DFT results

LiBeP (space group P4/nmm) / r2SCAN+rVV10 / low-frequency dielectric constant: 14.4